compound & symmetry & method & result \\
\hline
ScVB4 & P6/mmm & r²SCAN & unscreened Drude plasma energy 3.86 eV; minimum unscreened ħω_p over polarizations 2.85 eV; lowest plasmon energy 22.33 eV; plasmonic figure of merit −ε′/ε″ at 633 nm 0.02; solar energy absorption of an opaque layer 43 %; VLT (10 nm film) 22 % \\
RhCu6Zn & #187 & r²SCAN & unscreened Drude plasma energy 4.48 eV; minimum unscreened ħω_p over polarizations 3.97 eV; plasmonic figure of merit −ε′/ε″ at 633 nm 0.71; solar energy absorption of an opaque layer 29 %; VLT (10 nm film) 24 %; spectral width of the indefinite-permittivity range 0.00 eV \\
BaPd8P4 & #87 & r²SCAN & unscreened Drude plasma energy 3.35 eV; minimum unscreened ħω_p over polarizations 3.28 eV; lowest plasmon energy 13.24 eV; plasmonic figure of merit −ε′/ε″ at 633 nm 0.48; solar energy absorption of an opaque layer 41 %; VLT (10 nm film) 36 % \\
Ti2Pt9Au & #123 & r²SCAN & unscreened Drude plasma energy 4.25 eV; minimum unscreened ħω_p over polarizations 2.96 eV; plasmonic figure of merit −ε′/ε″ at 633 nm 0.02; solar energy absorption of an opaque layer 35 %; VLT (10 nm film) 10 %; spectral width of the indefinite-permittivity range 0.00 eV \\
Nb6SnBi & #200 & r²SCAN & unscreened Drude plasma energy 2.93 eV; lowest plasmon energy 19.39 eV; solar energy absorption of an opaque layer 40 %; VLT (10 nm film) 16 %; mean interband ε″ (800–2500 nm) 45 \\
SrPt5Ge2 & #71 & r²SCAN & unscreened Drude plasma energy 3.93 eV; minimum unscreened ħω_p over polarizations 3.22 eV; lowest plasmon energy 14.63 eV; plasmonic figure of merit −ε′/ε″ at 633 nm 0.05; solar energy absorption of an opaque layer 41 %; VLT (10 nm film) 22 % \\
Sr2InRhO6 & #225 & r²SCAN & unscreened Drude plasma energy 1.43 eV; lowest plasmon energy 0.79 eV; transparency bandwidth above the plasmon resonance 0.35 eV; solar energy absorption of an opaque layer 79 %; VLT (10 nm film) 81 %; mean interband ε″ (800–2500 nm) 1.6 \\
La2RhSi2 & C2/m & r²SCAN & unscreened Drude plasma energy 2.58 eV; minimum unscreened ħω_p over polarizations 1.93 eV; lowest plasmon energy 13.55 eV; solar energy absorption of an opaque layer 49 %; VLT (10 nm film) 32 %; spectral width of the indefinite-permittivity range 0.00 eV \\